DFT results

the gas-phase ligand exchange SiHCl3 + Al(CH3)3 → SiHCl2CH3 + Al(CH3)2Cl by CCSD(T)//ωB97X-D3(BJ) (remark: not checked against measurements) → activation enthalpy at 298 K (from separated reactants, singlet path) 67.5 kJ/mol
gas-phase protolysis Rh(Me-amd)(CO)2 + HCl → RhCl(CO)2 + HMe-amd, HMe-amd: N,N'-dimethylacetamidine, Me-amd: N,N'-dimethylacetamidinate by PBE0-D3(BJ)//ωB97X-D3(BJ) (remark: the same calculation in ωB97M-V missed its lab check on activation energies; the saddle lies below the separated products) → activation enthalpy at 298 K (from separated reactants, singlet path) -28.7 kJ/mol
gas-phase reaction GaH2(OiPr) → GaH2(OH) + propene by ωB97M-V//PBE0-D3(BJ) (remark: not checked against measurements) → activation enthalpy at 298 K (one step) 257.1 kJ/mol, Gibbs energy of activation at 298 K and 1 bar (one step) 254 kJ/mol, Gibbs energy of activation at 500 K and 1 bar (one step) 252 kJ/mol, Gibbs energy of activation at 700 K and 1 bar (one step) 250 kJ/mol
gas-phase reaction Si2Cl6 + H2O → SiCl3(OH) + SiHCl3 by CCSD(T)//PBE0-D3(BJ) (remark: not checked against measurements; the barrier from the reactants' complex may be much higher) → activation enthalpy at 298 K (one step, from separated reactants) 159.6 kJ/mol
gas-phase reaction Ru(C2H5)Cp(CO)2 + Si(NH2)4 → Ru(NHSi(NH2)3)Cp(CO)2 + C2H6, second reactant: a molecular model of an amino group; surface modeled: silicon nitride by r2SCAN-D4//ωB97X-D3(BJ) (remark: not checked against measurements; another of the model's groups binds in the highest saddle, which may lie too low) → activation enthalpy at 298 K (from separated reactants, singlet path) 143.7 kJ/mol
gas-phase reaction BiH2(iBu) → BiH + isobutane by PBE0-D3(BJ) (remark: not checked against measurements; the products need a change of spin) → activation enthalpy at 298 K (one step) 140.2 kJ/mol, activation entropy at 298 K and 1 bar (one step) 0 J/(mol K)
gas-phase reaction Co(MeCp)2 + H2 → Co(MeCp)H + MeCpH by ωB97M(2)//PBE0-D3(BJ) (remark: not checked against measurements; the saddle lies below the separated products; a ground state's spin is unsure; the products need a change of spin; oxidative addition wasn't searched) → activation enthalpy at 298 K (one step, from separated reactants) 170.4 kJ/mol
the gas-phase abstraction MoO2(acac)2 + H → MoO2(CH3C(O)CHC(CH2)O)(acac) + H2, acac: acetylacetonate by r2SCAN-D4//ωB97X-D3(BJ) (remark: the same calculation in ωB97M-V missed its lab check on activation energies) → activation enthalpy at 298 K (from separated reactants, doublet path) -3.7 kJ/mol
gas-phase reaction As(OEt)3 → AsH(OEt)2 + MeCHO by CCSD(T)//PBE0-D3(BJ) (remark: not checked against measurements) → activation enthalpy at 298 K (one step) 213.6 kJ/mol
gas-phase reaction SiMe3(NMe2) → SiHMe3 + MeN=CH2 by PBE0-D3(BJ) (remark: not checked against measurements) → activation enthalpy at 298 K (one step) 329.7 kJ/mol, activation entropy at 298 K and 1 bar (one step) -9 J/(mol K)
gas-phase reaction SnH3(OtBu) → SnH3(OH) + Me2C=CH2 by PBE0-D3(BJ) (remark: not checked against measurements) → activation enthalpy at 298 K (one step) 234.6 kJ/mol, activation entropy at 298 K and 1 bar (one step) 18 J/(mol K)
the gas-phase reaction SiHMe(OEt)2 + H2O → SiHMe(OH)(OEt) + EtOH by CCSD(T)//PBE0-D3(BJ) (remark: not checked against measurements; the barrier from the reactants' complex may be much higher) → activation enthalpy at 298 K (one step, from separated reactants) 95.7 kJ/mol
bimolecular oxidative-addition reaction between RhCl(PF3)(g) and HCl(g) producing RhHCl2(PF3)(g) by ωB97M-V//ωB97X-D3(BJ) (remark: this method missed its lab check on activation energies) → activation enthalpy at 298 K (from separated reactants, triplet path) 37.6 kJ/mol
gas-phase abstraction pathway from TiF4 + SiH3 to TiF3 + SiH3F by PW6B95-D3(BJ)//ωB97X-D3(BJ) (remark: the same calculation in ωB97M-V missed its lab check on activation energies) → activation enthalpy at 298 K (from separated reactants, doublet path) 16.6 kJ/mol
gas-phase reaction HCOOH → H2O + CO by RPBE//PBE0-D3(BJ) (remark: the same calculation in ωB97M-V missed its lab check on main-group barriers) → activation enthalpy at 298 K (one step) 247.1 kJ/mol
gas-phase oxidative addition IrCp(CO) + NH3 → IrH(NH2)Cp(CO) by CCSD(T)//ωB97X-D3(BJ) (remark: the same calculation in ωB97M-V missed its lab check on activation energies; strong spin-orbit coupling is left out; its basis overbinds saddles with such heavy atoms, so the barrier is probably too low) → activation enthalpy at 298 K (from separated reactants, singlet path) -63.0 kJ/mol
the gas-phase protolysis Ir(EtCp)(cod) + HI → Ir(cod)I + EtCpH, EtCpH: 1-ethylcyclopentadiene, cod: 1,5-cyclooctadiene by r2SCAN-D4//ωB97X-D3(BJ) (remark: the same calculation in ωB97M-V missed its lab check on activation energies; the saddle lies below the separated products) → activation enthalpy at 298 K (from separated reactants, singlet path) 43.0 kJ/mol
the gas-phase reaction TaCl4(NiPr2) → TaCl4(NHiPr) + propene by r2SCAN-D4//PBE0-D3(BJ) (remark: not checked against measurements) → activation enthalpy at 298 K (one step) 187.6 kJ/mol
gas-phase reaction RuCp(allyl)(CO) + H2 → Ru(allyl)H(CO) + CpH by ωB97M-V//PBE0-D3(BJ) (remark: not checked against measurements; the saddle lies below the separated products; oxidative addition wasn't searched) → activation enthalpy at 298 K (one step, from separated reactants) 206.0 kJ/mol, Gibbs energy of activation at 298 K and 1 bar (one step, from separated reactants) 238 kJ/mol, Gibbs energy of activation at 500 K and 1 bar (one step, from separated reactants) 260 kJ/mol, Gibbs energy of activation at 700 K and 1 bar (one step, from separated reactants) 283 kJ/mol
the gas-phase reaction Sn(iPr)Cl3 → SnHCl3 + propene by PBE0-D3(BJ) (remark: not checked against measurements) → activation enthalpy at 298 K (one step) 308.7 kJ/mol, activation entropy at 298 K and 1 bar (one step) -4 J/(mol K)
the gas-phase reaction Si(NHtBu)(OMe)3 → Si(NH2)(OMe)3 + Me2C=CH2 by CCSD(T)//PBE0-D3(BJ) (remark: not checked against measurements) → activation enthalpy at 298 K (one step) 302.6 kJ/mol
gas-phase reaction InMe2(dmp) + NH3 → InMe2(NH2) + NMe2Pr, dmp: 3-dimethylaminopropyl by ωB97M-V//PBE0-D3(BJ) (remark: not checked against measurements; the barrier from the reactants' complex may be much higher) → activation enthalpy at 298 K (one step, from separated reactants) 112.2 kJ/mol, Gibbs energy of activation at 298 K and 1 bar (one step, from separated reactants) 158 kJ/mol, Gibbs energy of activation at 500 K and 1 bar (one step, from separated reactants) 189 kJ/mol, Gibbs energy of activation at 700 K and 1 bar (one step, from separated reactants) 220 kJ/mol
gas-phase reaction SiMe3(OEt) → SiHMe3 + MeCHO by r2SCAN-D4//PBE0-D3(BJ) (remark: not checked against measurements) → activation enthalpy at 298 K (one step) 281.8 kJ/mol
the gas-phase reaction BH2(OtBu) → BH + tBuOH by ωB97M(2)//PBE0-D3(BJ) (remark: not checked against measurements; the saddle lies below the separated products) → activation enthalpy at 298 K (one step) 452.9 kJ/mol